Computed values

crystal; symmetry; system; theory; remark; surface energy per unit area [J/m²]; measured
HfCoNiSi2; I-4m2, No. 119; (100) slab, 5.5 Å slab; PBE; -; 2.49; -
fluorite cadmium difluoride; -; (110) slab, 9.4 Å slab; optB86b-vdW; doubtful: it includes the strain energy of another functional's geometry; 0.70; -
ordered AlP0.6As0.4; Imm2, No. 44; (100) slab, 5.9 Å slab; PBEsol; -; 0.97; -
orthorhombic BaCl2; Pnma; (001) surface, 14.0 Å film; PBEsol; -; 0.28; -
calcium diiodide (CaI2); Pnnm, No. 58; (001) slab, 11.4 Å slab; r2SCAN; -; 0.30; -
B3 aluminum monophosphide; -; (110) slab, 15.6 Å slab; PET-MAD-S 1.6 (machine-learned potential); -; 0.98; -
Ca2N; R-3m; (11-20) surface, 7.1 Å film; LDA; doubtful: it includes the strain energy of another functional's geometry; 0.90; -
Ta2WSi6; C222; (001) surface, 6.5 Å film; PBE; doubtful: it includes the strain energy of another functional's geometry; 2.28; -
hexagonal Pd2Ge; P-62m, No. 189; (10-10) slab, 17.3 Å slab; PET-OMAD-S (machine-learned potential); -; 1.48; -
barium zinc fluoride (BaZnF4); Cmc21, No. 36; (110) slab, 12.1 Å slab; RPBE; doubtful: it includes the strain energy of another functional's geometry; 0.46; -
RuCoGaAl; P4mm, No. 99; (110) slab, 4.2 Å slab; PBE; -; 1.99; -
Ni3Sn2; Pnma, No. 62; (100) slab, 14.1 Å slab; MACE-MPA-0 (machine-learned potential); -; 1.31; -
YHg; Pm-3m, No. 221; (110) slab, 7.8 Å slab; r2SCAN; -; 1.01; -
rutile VO2; P42/mnm; (001) surface, 7.0 Å film; PET-OMat-S (machine-learned potential); -; 1.52; -
Al3PAs2; P3m1; (11-20) surface, 9.9 Å film; r2SCAN+D3(BJ); doubtful: it includes the strain energy of another functional's geometry; 1.04; -
face-centered cubic titanium; -; (001) slab, 6.1 Å slab; revPBE; -; 1.54; Ti (phase not stated): mean surface energy 1.69 J/m² (solid-vapor, at the melting point)
AlIn5N6; P31m, No. 157; (10-10) slab, 10.5 Å slab; PBE; -; 1.31; -
delafossite CuRhO2; R-3m; (10-10) surface, 5.4 Å film; PBE; -; 1.44; -
GaAl3O6; R-3; (11-20) surface, 4.8 Å film; PET-OMAD-S (machine-learned potential); -; 1.37; -
PdNiGe; P4/nmm, No. 129; (100) slab, 3.6 Å slab; PBE; -; 1.37; -
Hf2ZrC3; P-3m1, No. 164; (10-10) slab, 11.4 Å slab; PBE; -; 3.84; -
palladium monosilicide (PdSi); P213, No. 198; (001) slab, 9.8 Å slab; optB88-vdW; doubtful: it includes the strain energy of another functional's geometry; 0.76; -
lanthanum yttriate (LaYO3); P3m1, No. 156; (11-20) slab, 3.8 Å slab; PBE; -; 0.88; -
PbSnTe2; P4/mmm, No. 123; (110) slab, 9.5 Å slab; r2SCAN; -; 0.25; -
aluminium antimonide (AlSb); -; (110) slab, 17.6 Å slab; SevenNet-l3i5 (machine-learned potential); -; 0.47; -
Sc2O3; R-3c; (0001) surface, 4.7 Å film; revPBE; doubtful: it includes the strain energy of another functional's geometry; 1.34; -
Ti2SnGeO8; Immm; (010) surface, 9.8 Å film; rigid-ion Morse (force field); -; 1.75; -
tetragonal tungstia; P4/ncc, No. 130; (100) slab, 13.4 Å slab; PBE; -; 0.79; -
Ru2Rh; C2/c, No. 15; (001) slab, 8.5 Å slab; r2SCAN; doubtful: it includes the strain energy of another functional's geometry; 2.60; -
InBP2; P3m1, No. 156; (11-20) slab, 7.2 Å slab; PBE; doubtful: it includes the strain energy of another functional's geometry; -0.02; -
ordered NiGe0.5Si0.5; P21, No. 4; (100) slab, 9.2 Å slab; LDA; doubtful: it includes the strain energy of another functional's geometry; 0.91; -
ZrNb3C2N2; P3m1, No. 156; (11-20) slab, 4.6 Å slab; PBEsol; -; 3.16; -